Calculated properties

InGaZnO4 (amorphous, low density, 5.53 g/cm³), Ga atom (bonded to 4 O; 3.98 Å from the defect) at an O vacancy holding one H (charge -1; as H on metal; the missing O was bonded to 3 In and 1 Ga; nearest metals Ga at 1.9 Å, In at 2.6 Å, In at 2.7 Å, In at 3.1 Å and Ga at 3.2 Å) by LAK on r²SCAN geometries (remark: such values missed their lab check; a learned potential made the glass; metals trap two of the electrons, and in HSE06 such forms are almost never as stable as charge +1; includes a lasting rearrangement of the glass; the sign means little, as η is near 1) → C_Q (e²qQ/h) of ⁷¹Ga -21.1 MHz